[r2SCAN+rVV10] CsSc(SO₄)₂ in P3̄, trigonal: ΔE_f = -2.27 eV atom⁻¹ [lab value: CsSc(SO4)2 (phase not stated): formation enthalpy = -2.239 eV/atom]